{"compound": "ordered Sn₀.₂₅Ge₀.₃₇₅Si₀.₃₇₅", "space_group": "P3m1, no. 156", "method": "PBE", "heat of formation [eV per atom]": 0.13}
{"compound": "Ge₃S₂Se", "space_group": "P3̄m1, no. 164", "method": "PBEsol", "heat of formation [eV per atom]": -0.28}
{"compound": "L11 CuPt", "space_group": "R3̄m, no. 166", "method": "r2SCAN", "remark": "doubtful: it includes the strain energy of another functional's geometry", "heat of formation [eV per atom]": -0.18}
{"compound": "Nb₂ZrN₃", "space_group": "P2/m, no. 10", "method": "PBEsol", "heat of formation [eV per atom]": -1.46}